* LiC [#216]: DFT (PBEsol) mean density of states in a window of roughly ±0.2 eV centred on EF 1.144 states/eV per atom, average Fermi velocity 3.579 10⁵ m/s, E − E(Immm) 2526 meV atom⁻¹
* HfAlB4 [#47]: RPBE mean density of states in a window of roughly ±0.2 eV centred on EF 0.144 states/eV per atom
* NiZr [#221]: DFT (PBE) mean density of states in a window of roughly ±0.2 eV centred on EF 1.171 states/eV per atom, average Fermi velocity 4.247 10⁵ m/s
* Ti2CN [#123]: DFT (r2SCAN) mean density of states in a window of roughly ±0.2 eV centred on EF 0.303 states/eV per atom, average Fermi velocity 6.287 10⁵ m/s
* LiPbTiH6 [#216]: DFT (PBEsol) mean density of states in a window of roughly ±0.2 eV centred on EF 0.417 states/eV per atom, spin polarization near the Fermi level 50.20 %, maximum local spin moment 0.289 Bohr magnetons
* gallium bismide [#166]: WC mean density of states in a window of roughly ±0.2 eV centred on EF 0.574 states/eV per atom
* PdCoSi4 [#166], at a pressure of 1.5 GPa: DFT (LDA) mean density of states in a window of roughly ±0.2 eV centred on EF 0.178 states/eV per atom
* ZrCu [Pm-3m], +1.5% biaxial strain in the (001) plane, other dimensions held: DFT (r2SCAN) mean density of states in a window of roughly ±0.2 eV centred on EF 1.431 states/eV per atom, average Fermi velocity 2.802 10⁵ m/s, E_strain 5.679 meV atom⁻¹, ⟨σ∥⟩ (tension positive) 3.586 GPa
* ZrNb3N4 [#166], at a pressure of 4 GPa: DFT (PBEsol) (remark: doubtful) mean density of states in a window of roughly ±0.2 eV centred on EF 0.448 states/eV per atom
* HfTiSi2 [P21/m], +2.4% biaxial strain in the (001) plane, other dimensions held: DFT (PBEsol) mean density of states in a window of roughly ±0.2 eV centred on EF 0.289 states/eV per atom, E_strain 19.72 meV atom⁻¹, ⟨σ∥⟩ (tension positive) 8.132 GPa
* HgSnSeTe [#160]: DFT (PBE) mean density of states in a window of roughly ±0.2 eV centred on EF 0.393 states/eV per atom
* Heusler LiAg2Sn: optB88-vdW mean density of states in a window of roughly ±0.2 eV centred on EF 0.241 states/eV per atom, average Fermi velocity 11.48 10⁵ m/s
* HfZr2Ti2N5 [#160], biaxial ε∥ = +2.4%, (0001) plane: DFT (r2SCAN) mean density of states in a window of roughly ±0.2 eV centred on EF 0.350 states/eV per atom, E_strain 18.41 meV atom⁻¹, ⟨σ∥⟩ (tension positive) 10.86 GPa
* PtPd3Si4 [Amm2]: DFT (r2SCAN) mean density of states in a window of roughly ±0.2 eV centred on EF 0.195 states/eV per atom
* TaSbBr, sheet, lattice parameters set to TaAsBr values: DFT (PBE) mean density of states in a window of roughly ±0.2 eV centred on EF 1.283 states/eV per atom
* PdZnAl6 [#47], uniaxial [100] strain of -2%: DFT (PBE) mean density of states in a window of roughly ±0.2 eV centred on EF 0.341 states/eV per atom, E_strain 1.709 meV atom⁻¹, uniaxial tensile stress (negative in compression) -1.407 GPa
* HfZrC2 [R-3m]: DFT (PBEsol) mean density of states in a window of roughly ±0.2 eV centred on EF 0.148 states/eV per atom, direction-averaged Drude plasma frequency 3.315 eV, ab-plane unscreened plasma frequency 3.321 eV, Drude plasma energy ħω_p along the c axis 3.304 eV, ρ0λ averaged over transport directions 30.49 10⁻¹⁶ Ω m², resistivity–mean free path product in the basal plane 30.44 10⁻¹⁶ Ω m²
* bcc columbium: DFT (PBEsol) mean density of states in a window of roughly ±0.2 eV centred on EF 1.460 states/eV per atom, average Fermi velocity 5.811 10⁵ m/s
* TiVSi4 [#38]: DFT (PBE) mean density of states in a window of roughly ±0.2 eV centred on EF 0.502 states/eV per atom
* Hf2VCN2 [P3m1], on the lattice of Hf2ZrCN2: DFT (PBEsol) mean density of states in a window of roughly ±0.2 eV centred on EF 0.452 states/eV per atom
* Ti2TaMoSi4 [Pmm2]: DFT (PBEsol) mean density of states in a window of roughly ±0.2 eV centred on EF 0.424 states/eV per atom
* CSi2 [#164], uniaxial [11-20] strain of -0.75%: DFT (PBEsol) mean density of states in a window of roughly ±0.2 eV centred on EF 0.226 states/eV per atom, E_strain 0.301 meV atom⁻¹, uniaxial tensile stress (negative in compression) -0.977 GPa
* BaAl2 [#227]: DFT (LDA) mean density of states in a window of roughly ±0.2 eV centred on EF 0.561 states/eV per atom
* TaNbAsP [#44], strained +2.25% in shear between [001] and [010]: WC (remark: doubtful) mean density of states in a window of roughly ±0.2 eV centred on EF 0.143 states/eV per atom